Simulation summary

[r2SCAN+rVV10] YAgS2 (I41md): ρ = 5.01 g/cm³, signed distance to the hull of all other phases (positive above) = 20 meV per atom, atomization energy per atom = 4.97 eV per atom
[DFT-r2SCAN] AgTaS2 (P63/mmc): ρ = 7.75 g/cm³, atomization energy per atom = 5.08 eV per atom, density of states at the Fermi energy = 0.137 per eV per atom
[DFT-r2SCAN] NiPt2Cu (P4/mmm): ρ = 16.00 g/cm³, signed distance to the hull of all other phases (positive above) = 24 meV per atom, atomization energy per atom = 5.11 eV per atom, density of states at the Fermi energy = 0.68 per eV per atom
[DFT-r2SCAN] RbCu4TeS2 (P4/mmm): ρ = 5.65 g/cm³, atomization energy per atom = 3.55 eV per atom, density of states at the Fermi energy = 0.17 per eV per atom
[DFT-r2SCAN] VMoB2 (Amm2): ρ = 7.25 g/cm³, signed distance to the hull of all other phases (positive above) = -10 meV per atom, atomization energy per atom = 6.41 eV per atom, density of states at the Fermi energy = 0.44 per eV per atom
[r2SCAN+rVV10] Mo3Se2S4 (Amm2): ρ = 5.08 g/cm³, signed distance to the hull of all other phases (positive above) = 29 meV per atom, atomization energy per atom = 4.85 eV per atom
[r2SCAN+rVV10] LaRh2Ga2 (P4/nmm): ρ = 8.64 g/cm³, signed distance to the hull of all other phases (positive above) = 14 meV per atom, atomization energy per atom = 5.27 eV per atom, density of states at the Fermi energy = 0.46 per eV per atom
[r2SCAN+rVV10] Cs2PdI2Br4 (Imm2): ρ = 4.95 g/cm³, signed distance to the hull of all other phases (positive above) = 16 meV per atom, atomization energy per atom = 2.75 eV per atom
[r2SCAN+D4] NbSCl3 (P2/c): ρ = 3.09 g/cm³, signed distance to the hull of all other phases (positive above) = 17 meV per atom
[DFT-r2SCAN] beta-potassium bismuth sulfide: ρ = 4.75 g/cm³, signed distance to the hull of all other phases (positive above) = -68 meV per atom, atomization energy per atom = 3.19 eV per atom
[DFT-r2SCAN] Ta2MoSn (P42/mmc): ρ = 13.46 g/cm³, signed distance to the hull of all other phases (positive above) = 37 meV per atom, atomization energy per atom = 6.29 eV per atom, density of states at the Fermi energy = 0.32 per eV per atom
[DFT-r2SCAN] AcBiO2Se (Cm), no spin: ρ = 8.58 g/cm³, atomization energy per atom = 5.01 eV per atom